Calculations on a nanosheet of Mo3Nb2Se10 [Cm, no. 8] (1L nanosheet) with MACE-MPA-0 (machine-learned potential) (remark: doubtful: it includes the strain energy of another functional's geometry) yield a formation enthalpy of -0.76 eV atom⁻¹.

With r²SCAN, we obtain for the (11-20) facet of Ga4Ni3Sr3 [R3m, no. 160] (thickness t = 15.4 Å) a mean nearest-neighbour distance of 2.572 Å, a slab thickness d between the centres of the outermost atoms of 14.52 Å and a shortest nearest-neighbor distance of 2.287 Å.

Calculations on neutral antisite germanium on the tin sublattice (next to 4 Ge) in ordered Sn0.25Si0.25Ge0.5 [Amm2, no. 38] (32-atom supercell, referenced to the pure elements) with HSE (remark: doubtful: it includes the strain energy of another functional's geometry) yield a defect formation enthalpy ΔHf of -0.04 eV.

Calculations on ordered Sr0.5Ca2.5IrO6 [P1, no. 1] with r²SCAN yield a mean interatomic distance between strontium and its 6 nearest neighbouring atoms of 2.453 Å.

Calculations on Mn substituting for Fe in AgFeS2O8 [C2/m] (1 in 4) with HSE (remark: not the ground state) yield a computed widest band gap in the vicinity of the Fermi level of 1.949 eV, a computed electronic gap between occupied and empty levels of 1.949 eV, a net spin magnetization integrated over the cell of 19 μB and a highest spin magnetic moment among all atomic sites of 4.215 μB.

With GGA-PBEsol, we obtain for ordered Mg0.75Hg0.25Te0.25Se0.75 [R3m, no. 160] a bulk elastic modulus of 45 GPa.

Calculations on Te substituting for Br in CuAs7PS7Br [P21/c] (1 in 4) with r²SCAN+D3(BJ) yield a computed widest band gap in the vicinity of the Fermi level of 1.468 eV and a computed electronic gap between occupied and empty levels of 0.000 eV.

Calculations on the (110) facet of PbSSe2Sn2 [I4/mmm, no. 139] (thickness t = 14.8 Å) with HSE yield an ionization potential (IP) of 3.99 eV.

With r²SCAN, we obtain for neutral antisite gallium on the zinc sublattice in Ga5ScZn [P4/mmm, no. 123] (28-atom supercell, referenced to the pure elements) a defect formation enthalpy ΔHf of 0.47 eV.

With DFT-LDA, we obtain for the (10-10) facet of GaIn2Mg6 [P-62m, no. 189] (thickness t = 20.8 Å) a work function Φ of 4.17 eV.

Calculations on CoNiRuV [Pmmm, no. 47] with r²SCAN (remark: doubtful) yield an a of 3.569 Å, a b-axis length of 3.618 Å and a c-axis lattice parameter of 3.695 Å.

With HSE, we obtain for the (100) facet of Au2PdSn6 [C2/m, no. 12] (thickness t = 20.2 Å) a computed Eg of 0.00 eV.

With r²SCAN, we obtain for Cd3S4Se2Zn3 [C2, no. 5] a formation enthalpy of -0.86 eV atom⁻¹.

Calculations on the (010) facet of CaGaLiN2 [P21/c, no. 14] (thickness t = 13.8 Å) with MS1 yield a computed Eg^dir of 2.080 eV.

With GGA-PBEsol, we obtain for a potassium dopant on a cesium site in CsHgNdSe3 [Cmcm, no. 63] (site fraction 1/6) a net spin magnetization integrated over the cell of 18 μB and a highest spin magnetic moment among all atomic sites of 2.957 μB.

With r²SCAN, we obtain for a neutral missing zinc atom in Mo2O4Zn [P-1, no. 2] (supercell of 42 atoms) a largest displacement of a host atom of 0.933 Å.

Calculations on the (110) facet of AuBiSr [F-43m, no. 216] (thickness t = 12.5 Å) with GGA-PBEsol yield a surface energy per unit area of 0.64 J/m^2.

With r²SCAN, we obtain for an yttrium dopant on a titanium site in rutile O2Ti [P42/mnm, no. 136] (site fraction 1/8) (remark: doubtful) a ΔE_sub of 1.84 eV.

Calculations on the (100) facet of Ge2IrPd [Pmn21, no. 31] (thickness t = 7.3 Å) with r²SCAN yield a work function Φ of 4.69 eV.

With GGA-PBEsol, we obtain for the (100) surface of PrCu2Sn2 [P4/nmm] (4.4 Å film) a work function Φ of 4.21 eV.

With HSE, we obtain for neutral antisite titanium on the antimony sublattice (next to 2 Pt and 8 Ti) in PtSb5Ti10 [I422, no. 97] (supercell of 32 atoms) a near-Fermi-level density of states (DOS, window half-width ≈ 0.4 eV) of 0.543 states/eV per atom.

With TASK, we obtain for the (100) facet of K2NaNbSe4 [I-42m, no. 121] (thickness t = 4.0 Å) an ionization potential (IP) of 5.87 eV.

Calculations on AsCuK2PRb3 [R3m, no. 160] with r²SCAN+D4+SOC yield an effective mass of electrons of 0.24 m_e.

Calculations on SnGeC5Si [I-4] with vdW-DF3-opt1 (remark: doubtful: it includes the strain energy of another functional's geometry) yield an enthalpy of mixing ΔH_mix from the I-4 end members SnGe6Si and SnC6Si of 55.74 meV/atom.